DFT results

formula, case, functional, remark, result
aqueous cleavage of the Si-N bond of SiCl(OH)2-NHSiH3 (a cluster model of nitride with leftover Cl) by F⁻, "microsolvated by 3 extra waters, 1 mol/L etchant, associative route", ωB97M-V/SMD//B3LYP-D4, this method missed its lab check, "electronic energy of INT1 (adduct) relative to the isolated reactants -96.8 kJ mol⁻¹; relative electronic energy of TS2 (H transfer, separated reactants as zero) -18.4 kJ mol⁻¹; electronic energy of the adduct intermediate IM2 with respect to the separated reactants -29.8 kJ mol⁻¹; electronic energy of the silicon–nitrogen bond cleavage transition state (TS3) referenced to the infinitely separated reactants -13.6 kJ mol⁻¹"
the aqueous cleavage of the In-N bond of In(OH)2(H2O)-NH2 (a cluster model of InN) by H3PO4, "3 further explicit waters, etchant at 1 mol/L, a path on which the metal first binds the new group", ωB97M-V/SMD//B3LYP-D4, this method missed its lab check; includes the metal's uptake of water; the metal may hold too few waters, "ΔE_elec(separated reactants → IM1, bond unbroken, new metal-bound group other than H2O) -162.2 kJ mol⁻¹; E_el(TS2, In–O forming) − E_el(separated reactants) -139.6 kJ mol⁻¹; electronic energy of the second intermediate (bond intact, new non-water ligand on the metal) relative to separated reactants -150.1 kJ mol⁻¹; electronic energy of the indium–nitrogen bond cleavage transition state (TS3) referenced to the infinitely separated reactants -95.6 kJ mol⁻¹"